Q: What does r2SCAN-D4/SMD//B3LYP-D4 give for the reaction of TiF3-NHTi(OH)3 (a model cluster for the oxidized titanium nitride surface) with H2O2 in water that breaks the Ti–N bond without O–O cleavage (pathway with the entering group first bound to the metal, at 1 M etchant with 3 more explicit waters) (remark: this method missed its lab check; the change with temperature is unreliable; the metal has fewer neighbors than in many solids, so may react far more easily than its film; the metal may hold too few waters; ωB97M-V's barriers on metals are below measured ones; forms with a further bridge, which can be much lower, were left out)?
A: The common logarithm of the transition-state theory (TST) rate per bond per second in 1 molar etchant at 80 °C is 8.5.

Q: What does rev-vdW-DF2 give for AlHCp adsorbed on Al/Ru-terminated RuAl(110) (remark: an adsorbate's ring lies on the surface, and has nearly left its metal; some starts fell apart, so it may be short-lived)?
A: The adsorbate Al–H bond length is 1.95 Å.

Q: What does r2SCAN give for the C–vacancy complex (CO–VO) in α-quartz silica [P3221] (overall spin moment 1 μB when the defect charge is +3, 0 μB when it is +2, metastable arrangement when it is +2) (remark: one charge is never the lowest (negative U); a lower electronic state was found; the pair isn't bound at some charges; an unsure charge correction; one vibration describes it poorly; such barriers missed their lab check, and real ones can be far lower)?
A: The Marcus electron-capture barrier, q = +3 is 1.04 eV, the classical hole-capture energy barrier from the crossing of the configuration-coordinate curves, initial charge +2 is 0.30 eV and the E_b (Marcus), hole capture, q = +2 is 0.06 eV.

Q: What does r2SCAN give for an In atom (bonded to 5 O; to 6 O without the defect; 2.42 Å from the defect) at an O vacancy (charge 0; the missing O was bonded to 3 In and 1 Ga; nearest metals Ga at 1.5 Å, In at 2.0 Å, In at 2.4 Å, In at 2.5 Å and Ga at 3.5 Å) in indium gallium oxide (amorphous, 1 In per 1 Ga) (remark: such values missed their lab check, which had only other elements; a learned potential made the glass)?
A: The ¹¹⁵In NQCC (C_Q) is 192 MHz and the quadrupole asymmetry parameter η is 0.41.